Simulation summary

Mg/Ta co-doped orthorhombic Pbcn HfO2 with 3.12% Mg and 6.25% Ta on the cation sites, fully relaxed, single Hf29Ta2MgO64 SQS
functional: HSE06 on r2SCAN+rVV10 geometries
remark: not checked against measurements
calculated band gap Eg (counting any defect levels): 5.8 eV

layered hexagonal (held flat) AlN with Li on 12.5% of the cation sites and V on 12.5% of the cation sites, stress-free, one quasi-random Al36Li6V6N48 cell
functional: DFT (r2SCAN)
remark: the same calculation in HSE06 missed its lab check; a structure wasn't relaxed in its final electronic state; a structure has almost no gap, so the k-mesh may be too coarse
calculated band gap Eg (counting any defect levels): 0.0 eV

Y,Ta-codoped polar orthorhombic Hf0.5Zr0.5O2 (Pca2₁) with 6.25% Y and 6.25% Ta on the cation sites, Hf14Zr14Y2Ta2O64 SQS supercell, one configuration, matched to the polar phase's (001) plane at 0% biaxial strain, own lowest-energy orientation
functional: HSE06 on r2SCAN+rVV10 geometries
remark: not checked against measurements
calculated band gap Eg (counting any defect levels): 5.3 eV

bilayer In2S3 in the α-In2Se3 structure with oppositely polarized layers (tetrahedral sides inward, AcBbA BcCaB stacking), εxx = εyy = -4%, atomic planes listed from the bottom, A/B/C for anions and a/b/c for cations
functional: rev-vdW-DF2 with spin-orbit coupling
remark: not checked against measurements; a layer's own planes slip at some shifts, so it may keep its form only by symmetry
calculated band gap Eg: 0.8 eV

rock salt GaN with Be on 4.17% of the cation sites and Si on 4.17% of the cation sites, stress-free, one quasi-random Ga44Be2Si2N48 cell
functional: DFT-LDA
remark: the same calculation in HSE06 missed its lab check
calculated band gap Eg (counting any defect levels): 0.7 eV

ZrO2, polar orthorhombic phase (Pca21), epitaxially strained to the (101) plane of the polar phase at 0% biaxial strain, in its own lowest-energy orientation
functional: HSE06 on r2SCAN+rVV10 geometries
remark: not checked against measurements
calculated band gap Eg: 5.5 eV

polar Pca2₁ HfO2 containing Al on 12.5% of cation sites together with compensating O-site vacancies on 3.12% of O sites, Hf28Al4O62 SQS supercell, one configuration, matched to the polar phase's (001) plane at -2% biaxial strain, own lowest-energy orientation
functional: HSE06 on r2SCAN+rVV10 geometries
remark: not checked against measurements
calculated band gap Eg (counting any defect levels): 5.5 eV

a parallel bilayer of CdI2-type ZnCl2 on HfS2 in AbC BcA stacking, sites lettered from the bottom, anions in capitals, strained to a common lattice
functional: HSE06 on r2SCAN+rVV10 geometries
remark: not checked against measurements
calculated band gap Eg: 1.9 eV

AbC BcA-stacked ZrSSe/HfSe2 heterobilayer with ZrSSe on top, ordered S-Zr-Se from the bottom, stacking written from the bottom layer up, anion sites capitalized, lattice mismatch fully accommodated by strain
functional: rev-vdW-DF2
remark: not checked against measurements
calculated band gap Eg: 0.3 eV

zinc blende GaN with Ca on 25% of the cation sites and Ge on 25% of the cation sites, stress-free, one quasi-random Ga24Ca12Ge12N48 cell
functional: HSE06 on r2SCAN+rVV10 geometries
remark: this method missed its lab check
calculated band gap Eg (counting any defect levels): 1.7 eV

La-doped polar orthorhombic (Pca2_1) Hf0.5Zr0.5O2 with La on 6.25% of cation sites, compensating vacancies on 1.56% and uncompensated vacancies on 1.56% of the O sites, no applied stress, one quasirandom Hf15Zr15La2O62 supercell, single-domain homogeneous reversal, Pbcm-mediated, O crossing from one side of the cation planes to the other
functional: HSE06 on r2SCAN+rVV10 geometries
remark: an electronic state is unsure
calculated band gap Eg (at the transition state): 1.2 eV

tetragonal P42/nmc Hf0.5Zr0.5O2 with La and P substituting 3.12% and 3.12% of the cations, respectively, fully relaxed, single Hf15Zr15LaPO64 SQS
functional: hybrid DFT (HSE06)
remark: not checked against measurements; the tetragonal cell is distorted, and is tetragonal only on average
calculated band gap Eg (counting any defect levels): 5.9 eV

zinc blende AlN with Sr on 4.17% of the cation sites and Hf on 4.17% of the cation sites, stress-free, one quasi-random Al44Sr2Hf2N48 cell
functional: DFT-LDA
remark: the same calculation in HSE06 missed its lab check
calculated band gap Eg (counting any defect levels): 1.8 eV

polar orthorhombic (Pca21) ZrO2 with Ba on 6.25% of the cation sites and compensating vacancies on 3.12% of the O sites, (111) film at +2% biaxial strain, one quasi-random Zr30Ba2O62 cell
functional: DFT (PBEsol)
remark: not checked against measurements; the polar phase is strongly distorted
calculated band gap Eg (counting any defect levels): 3.6 eV

wurtzite AlN with Y on 8.33% of the cation sites, (0001) film at +3% biaxial strain, one quasi-random Al44Y4N48 cell, lowest unconstrained path found for polarization reversal in 48 formula units
functional: HSE06 on r2SCAN+rVV10 geometries
calculated band gap Eg (at the transition state): 4.2 eV

wurtzite GaN with Ca on 16.7% of the cation sites and Zr on 16.7% of the cation sites, (0001) film at +2% biaxial strain, one quasi-random Ga32Ca8Zr8N48 cell
functional: HSE06 on r2SCAN+rVV10 geometries
remark: this method missed its lab check
calculated band gap Eg (counting any defect levels): 2.4 eV